DFT results

1. SiGe (Pmma): Tersoff (force field) relative energy E$_{rel}$ (reference: P4322 ordering) -0.167 meV atom⁻¹